DFT results

amorphous HfO2 with a surface F density of 6.7 nm⁻², reaction F* + Hf(MeCp)2Me(OMe) → OMe* + Hf(MeCp)2MeF (Hf(MeCp)2Me(OMe) = methoxo(methyl)bis(methylcyclopentadienyl)hafnium), A = 1.19 nm², P = 10 Pa by transition-state theory on HSE06-D3(BJ)//r2SCAN+rVV10 (remark: not checked against measurements; one patch of a glass that a learned potential made; the slab has a lower form) => E_a for desorption of the gaseous product (Arrhenius, 250 °C) 1.19 eV, log10 of the first-order rate constant for desorption of the gaseous product in s⁻¹ at 250 °C 7.8
W(110), with half a layer of O in threefold hollows (2×1), reaction RuCp2 → Ru(C5H5)* + C5H5* (RuCp2 = bis(cyclopentadienyl)ruthenium), 1.13 nm² cell, gas at 10 Pa by transition-state theory on r2SCAN+rVV10 (remark: this method missed its lab check on sticking probabilities; a lower path may exist; the saddle may be that of another motion; with estimated vibrations) => log10 of the prefactor of the reaction from the adsorbed state in s⁻¹ at 250 °C 12.1, log k (base 10, k in s⁻¹) for the surface reaction from the adsorbed state at 250 °C -2.8
bare TiN(100), reaction C5H9O2* → C4H9* + CO2 at a full inhibitor layer of pivalic acid (bound by tBuCOOH → C5H9O2* + ½ H2; 3.9 per nm²), 1.78 nm² cell by transition-state theory on optB88-vdW//r2SCAN+rVV10 (remark: r2SCAN+rVV10 missed its lab check on layers' densities and losses; from a constrained structure, not a true saddle; its electronic state is in doubt; the path was followed in a higher electronic state; the saddle may be that of another motion; with estimated vibrations) => Arrhenius E_a of the forward reaction at 250 °C 3.15 eV, log10 of the forward rate coefficient in s⁻¹ at 250 °C -17.0, log10 of the back-reaction rate constant in s⁻¹ at 250 °C 5.6
α-cristobalite SiO2(101) slab terminated by single silanols at a coverage of 4.9 nm⁻², reaction Mo(CO)6 → Mo(CO)5* + CO, A = 1.63 nm², P = 10 Pa by transition-state theory on optB88-vdW//r2SCAN+rVV10 (remark: not checked against measurements) => E_a for desorption of the gaseous product (Arrhenius, 250 °C) 0.15 eV, log10 of the first-order rate constant for desorption of the gaseous product in s⁻¹ at 250 °C 12.4
Si(110) covered by a monolayer of hydrogen (one atom bound to each uppermost Si), reaction Si-H* + MoOCl4 → Si-Cl* + MoHOCl3, supercell area of 1.25 nm² by r2SCAN+rVV10 (remark: this method missed its lab check on barriers; an electron probably moves on adsorption; the path was followed in a higher electronic state) => barrier height measured from the adsorbed state 1.40 eV
clean (110) facet of Mo, reaction AlCl3 → AlCl2* + Cl* at a full inhibitor layer of aniline (bound by aniline → C6H6N* + ½ H2; 2.6 per nm²), supercell area of 1.54 nm² by optB88-vdW//r2SCAN+rVV10 (remark: not checked against measurements; the inhibitors move aside, over an unknown barrier) => apparent barrier (transition state vs. separated reactants) 0.18 eV, barrier height measured from the adsorbed state 1.96 eV, inhibitor-induced shift in transition-state energy (inhibited minus uninhibited surface, each at its best site) 2.59 eV, reaction energy from the separated reactants to the adsorbed products -0.47 eV
bare Cu(111), reaction Ta(NtBu)(NMe2)3 → C10H26N4Ta* + H* (by C-H scission; Ta(NtBu)(NMe2)3 = (tert-butylimido)tris(dimethylamido)tantalum) at a full inhibitor layer of butanethiol (bound by BuSH → C4H9S* + ½ H2; 6.1 per nm²), 1.48 nm² cell, gas at 10 Pa by transition-state theory on optB88-vdW//r2SCAN+rVV10 (remark: not checked against measurements; a surface atom is drawn up, over an unknown barrier; from a constrained structure, not a true saddle; the final products' energy is unknown; with estimated vibrations) => log10 of the net turnover frequency in s⁻¹ at 150 °C, neglecting competing reactions -39.1, log10 of the net turnover frequency in s⁻¹ at 250 °C, neglecting competing reactions -32.6, log10 of the net turnover frequency in s⁻¹ at 350 °C, neglecting competing reactions -28.1
amorphous Al2O3 with 7.2 OH per nm², reaction O-H* + MoO2Cl2 → O-MoO2Cl* + HCl at a full inhibitor layer of octylphosphonic acid (bound by OctPO3H2 → OctPO3H2*; 4.5 per nm²), 1.11 nm² cell, gas at 10 Pa by transition-state theory on ωB97M-V//r2SCAN+rVV10 (remark: not checked against measurements; an unconfirmed saddle; one patch of a glass that a learned potential made; the reference layer relaxed to a lower form; the slab has a lower form; with estimated vibrations) => log k (base 10, k in s⁻¹) for the surface reaction from the adsorbed state at 400 °C -3.3
bare Ru(0001), reaction Ni(dmap)2 → C10H23N2NiO2* + H* (by C-H scission; Ni(dmap)2 = bis(1-dimethylamino-2-propoxo)nickel), 1.57 nm² cell, gas at 10 Pa by transition-state theory on optB88-vdW//r2SCAN+rVV10 (remark: r2SCAN+rVV10 missed its lab check on sticking probabilities; the adsorbed molecule has a nearly broken bond; with estimated vibrations) => Arrhenius activation energy E_a with the adsorbed state as initial state, T = 250 °C 0.44 eV, log k (base 10, k in s⁻¹) for the surface reaction from the adsorbed state at 250 °C 8.8
β-Si3N4(0001) terminated with 6.0 Cl/nm² and 6.0 NH/nm², reaction Cl* + MoF6 → F* + MoF5Cl, supercell area of 1.50 nm² by r2SCAN+rVV10 (remark: not checked against measurements) => reaction energy from the separated reactants to the adsorbed products -0.72 eV, energy of the separated products relative to the separated reactants -0.39 eV, E_des of the gaseous product 0.33 eV